DFT results

compound & space group & case & functional & result \\
\hline
trigonal Sc$_{2}$O$_{2}$Se & P$\bar{3}$m1 & uniaxial strain ε = -3% along [0001] & MS-PBEl & calculated smallest direct gap 2.571 eV \\
brownmillerite Sr2In2O5 & Ima2 & +1.6% uniaxial strain along [100] & HSE06 & calculated smallest direct gap 2.257 eV \\
HfSn3O8 & P-4m2 & -1.5% uniaxial strain along [001], other dimensions held & rMS-RPBEl & calculated smallest direct gap 2.749 eV \\
Cs2LiAlCl6 & Fm-3m & - & TASK & calculated smallest direct gap 6.377 eV \\
orthorhombic TlHBr & Immm & - & HISS & calculated smallest direct gap 3.614 eV \\
tetragonal ordered Sc$_{0.5}$Al$_{0.5}$N & P4/mmm & under biaxial strain of +1.2% in the (001) plane & HSE06 & calculated smallest direct gap 1.843 eV \\
orthorhombic BaPb$_{2}$F$_{6}$ & Immm & at 10 GPa & r2SCAN & calculated smallest direct gap 5.273 eV \\
monoclinic YScGe$_{2}$O$_{7}$ & C2 & under biaxial strain of -2.4% in the (001) plane & HSE06 & calculated smallest direct gap 6.149 eV; energy relative to the unstrained cell 9.920 meV/atom; mean in-plane stress, positive in tension -5.135 GPa \\